DFT results

According to r2SCAN+rVV10, C10H8AgN3O2 [P2/c] has a calculated electronic band gap of 1.04 eV.

According to HSE06, K2C5O9N8 [P-1] has a calculated electronic band gap of 3.60 eV.

According to HSE06, La3O3S [R-3] has a calculated electronic band gap of 0.89 eV.

According to HSE06, CsK2CaBr5 [Immm] has a calculated electronic band gap of 5.21 eV.

At the HSE06 level, TlHIBr [R3m] shows a calculated electronic band gap of 3.93 eV.

According to HSE06, Sr2UVO6 [P21/c] has a calculated electronic band gap of 2.99 eV.

At the HSE06 level, AgPaSe3 [C2/m] shows a calculated electronic band gap of 1.78 eV.

At the HSE06 level, Sr2PmPaS6 [P21/c] (remark: 4f levels left out) shows a calculated electronic band gap of 3.19 eV.

According to r²SCAN, La6Pd13Cd4 [Im-3m] has a calculated electronic band gap of 0.00 eV.

At the r²SCAN level, Y6Ir5Cu [Immm] shows a calculated electronic band gap of 0.00 eV.

At the HSE06 level, KAgY2F8 [Pmmm] shows a calculated electronic band gap of 5.51 eV.

At the HSE06 level, C4H4ClNOS [P21/c] shows a calculated electronic band gap of 4.16 eV.

According to HSE06, RbTl2Ga3F12 [R-3m] has a calculated electronic band gap of 6.35 eV.

According to r²SCAN, Rb2TlCu2F7 [I4/mmm] has a calculated electronic band gap of 0.00 eV.

At the r2SCAN+rVV10 level, zinc blende GaBi shows a calculated electronic band gap of 0.00 eV.

At the r²SCAN level, LiBa3IrO6 [C2/c] shows a calculated electronic band gap of 0.43 eV.

According to HSE06, C15H13ClN2S [P-1] has a calculated electronic band gap of 3.63 eV.

According to HSE06, CaGd2O4 [Fd-3m] has a calculated electronic band gap of 5.36 eV.

At the HSE06 level, KClF [I4/mmm] shows a calculated electronic band gap of 4.38 eV.

According to HSE06, Ag15Nb2V3S20 [P-42m] has a calculated electronic band gap of 1.78 eV.

According to r²SCAN, La2Cu4Ga3Si [P-4m2] has a calculated electronic band gap of 0.00 eV.

According to HSE06, Cs2CuCmCl6 [Fm-3m] has a calculated electronic band gap of 4.23 eV.

At the r²SCAN level, Ag7Al [Fm-3m] shows a calculated electronic band gap of 0.00 eV.

Measurements on KC8 (Fddd) find a band gap of 0 eV (a metal, no gap). According to r²SCAN, KC8 [Fddd] has a calculated electronic band gap of 0.00 eV.

At the HSE06 level, Rb2SrPuBr8 [P2/m] shows a calculated electronic band gap of 1.62 eV.

According to GW (G0W0 from r2SCAN), CaP2N4 [Cc] has a calculated electronic band gap of 5.88 eV.

According to HSE06, SrNiF4 [Cmc21] has a calculated electronic band gap of 6.42 eV.

At the HSE06 level, Zr3SnO8 [P-43m] shows a calculated electronic band gap of 5.78 eV.

At the r²SCAN level, Ra2AuInO4 [P4/mmm] shows a calculated electronic band gap of 1.83 eV.

According to r²SCAN, La2Mg4RhIr [Amm2] has a calculated electronic band gap of 0.00 eV.

At the r²SCAN level, RbMgH2F [P4/mmm] shows a calculated electronic band gap of 3.39 eV.

According to GW (G0W0 from r2SCAN), luzonite-type InGa3P4 has a calculated electronic band gap of 2.19 eV.